With r²SCAN, we obtain for YMgAg4 (C2/m) a colour CIELAB (L*) of 79, a colour CIELAB (a*) of 3, a colour CIELAB (b*) of 4 and a colour CIELAB (C*) of 5.
With r²SCAN, we obtain for CaPd5B2 (Immm) a colour CIELAB (L*) of 81, a colour CIELAB (a*) of 1, a colour CIELAB (b*) of 5 and a colour CIELAB (C*) of 5.
Calculations on HgBi2 (I4/mmm) with r2SCAN+rVV10 yield a colour CIELAB (L*) of 90, a colour CIELAB (a*) of -2, a colour CIELAB (b*) of 8 and a colour CIELAB (C*) of 8.
Calculations on Sc3Co2 (P-3m1) with r²SCAN yield a colour CIELAB (L*) of 77, a colour CIELAB (a*) of -1, a colour CIELAB (b*) of 3 and a colour CIELAB (C*) of 3.
With r²SCAN, we obtain for Mg3Ir5Si2 (P4/mbm) a colour CIELAB (L*) of 77, a colour CIELAB (a*) of 0.00, a colour CIELAB (b*) of 7 and a colour CIELAB (C*) of 7.
With r²SCAN, we obtain for EuFe4Al8 (I4/mmm) a colour CIELAB (L*) of 74, a colour CIELAB (a*) of 4, a colour CIELAB (b*) of -2 and a colour CIELAB (C*) of 4.
Calculations on HfCo4Zn (F-43m) with r²SCAN yield a colour CIELAB (L*) of 80, a colour CIELAB (a*) of 2, a colour CIELAB (b*) of 5 and a colour CIELAB (C*) of 5.
Calculations on Hf2TaGe6 (C222) with r²SCAN yield a colour CIELAB (L*) of 81, a colour CIELAB (a*) of 1, a colour CIELAB (b*) of -1 and a colour CIELAB (C*) of 2.
With r²SCAN, we obtain for Cu2Ag5Au5 (C2/m) a colour CIELAB (L*) of 89, a colour CIELAB (a*) of 4, a colour CIELAB (b*) of 21 and a colour CIELAB (C*) of 22.
With r²SCAN, we obtain for BaAu11Ga (C2/m) a colour CIELAB (L*) of 83, a colour CIELAB (a*) of 3, a colour CIELAB (b*) of 13 and a colour CIELAB (C*) of 13.
With r²SCAN, we obtain for SrHfCu4Al2 (P-6m2) a colour CIELAB (L*) of 77, a colour CIELAB (a*) of -4, a colour CIELAB (b*) of 4 and a colour CIELAB (C*) of 6.
With r²SCAN, we obtain for Y4ZnS3 (I4/mmm) a colour CIELAB (L*) of 69, a colour CIELAB (a*) of 4, a colour CIELAB (b*) of 6 and a colour CIELAB (C*) of 7.
With r²SCAN, we obtain for MoFe2Ni9 (P4/mmm) a colour CIELAB (L*) of 86, a colour CIELAB (a*) of 1, a colour CIELAB (b*) of 2 and a colour CIELAB (C*) of 2.
Calculations on BiGe2Te4 (Cmcm) with r2SCAN+rVV10 yield a colour CIELAB (L*) of 85, a colour CIELAB (a*) of 0.00, a colour CIELAB (b*) of 1 and a colour CIELAB (C*) of 1.
Calculations on SrCaMgAl (F-43m) with r²SCAN yield a colour CIELAB (L*) of 84, a colour CIELAB (a*) of -4, a colour CIELAB (b*) of -2 and a colour CIELAB (C*) of 4.
With r²SCAN, we obtain for Ca3Mg2Ga4 (C2/m) a colour CIELAB (L*) of 81, a colour CIELAB (a*) of -2, a colour CIELAB (b*) of 2 and a colour CIELAB (C*) of 2.
With r²SCAN, we obtain for TiAgB (R-3m) a colour CIELAB (L*) of 78, a colour CIELAB (a*) of 0.00, a colour CIELAB (b*) of 13 and a colour CIELAB (C*) of 13.
With r²SCAN, we obtain for Y5Au4Ga (P4/mmm) a colour CIELAB (L*) of 76, a colour CIELAB (a*) of 0.00, a colour CIELAB (b*) of 10 and a colour CIELAB (C*) of 10.
Calculations on Au4Zn4Sn (I4/m) with r²SCAN yield a colour CIELAB (L*) of 92, a colour CIELAB (a*) of 0.00, a colour CIELAB (b*) of 2 and a colour CIELAB (C*) of 2.
Calculations on Sr4Mg3Rh2 (C2/m) with r²SCAN yield a colour CIELAB (L*) of 76, a colour CIELAB (a*) of 0.00, a colour CIELAB (b*) of 5 and a colour CIELAB (C*) of 5.
With r²SCAN, we obtain for ZrNiZnIn (F-43m) a colour CIELAB (L*) of 72, a colour CIELAB (a*) of 0.00, a colour CIELAB (b*) of -4 and a colour CIELAB (C*) of 4.
With r²SCAN, we obtain for YbTa2B6 (P6/mmm) a colour CIELAB (L*) of 76, a colour CIELAB (a*) of 2, a colour CIELAB (b*) of 0.00 and a colour CIELAB (C*) of 2.
Calculations on CaPd2Au (P4/mmm) with r²SCAN yield a colour CIELAB (L*) of 76, a colour CIELAB (a*) of 3, a colour CIELAB (b*) of 2 and a colour CIELAB (C*) of 4.
Calculations on SnVS2 (R-3m) with r²SCAN yield a colour CIELAB (L*) of 71, a colour CIELAB (a*) of 2, a colour CIELAB (b*) of 5 and a colour CIELAB (C*) of 5.
Calculations on Ni3Pt (I4/mmm) with r²SCAN yield a colour CIELAB (L*) of 87, a colour CIELAB (a*) of -1, a colour CIELAB (b*) of 0.00 and a colour CIELAB (C*) of 1.
With r²SCAN, we obtain for Ca2Ir3PtGa4 (P-4m2) a colour CIELAB (L*) of 82, a colour CIELAB (a*) of -1, a colour CIELAB (b*) of 3 and a colour CIELAB (C*) of 3.
With r²SCAN, we obtain for Y3Mg3Pt2Al (P-62m) a colour CIELAB (L*) of 82, a colour CIELAB (a*) of -2, a colour CIELAB (b*) of 4 and a colour CIELAB (C*) of 5.
With r²SCAN, we obtain for La3Ag3Ga2 (Cmcm) a colour CIELAB (L*) of 79, a colour CIELAB (a*) of -2, a colour CIELAB (b*) of 5 and a colour CIELAB (C*) of 5.
With r²SCAN, we obtain for RhPdSn (P6_3/mmc) a colour CIELAB (L*) of 76, a colour CIELAB (a*) of 0.00, a colour CIELAB (b*) of 4 and a colour CIELAB (C*) of 4.
Calculations on Mg5Rh4Ir (P4/mmm) with r²SCAN yield a colour CIELAB (L*) of 78, a colour CIELAB (a*) of 2, a colour CIELAB (b*) of 3 and a colour CIELAB (C*) of 4.
Calculations on YRhCuSi2 (I-4m2) with r²SCAN yield a colour CIELAB (L*) of 74, a colour CIELAB (a*) of 2, a colour CIELAB (b*) of 11 and a colour CIELAB (C*) of 12.
Calculations on RuB (P6_3/mmc) with r²SCAN yield a colour CIELAB (L*) of 73, a colour CIELAB (a*) of -2, a colour CIELAB (b*) of -6 and a colour CIELAB (C*) of 6.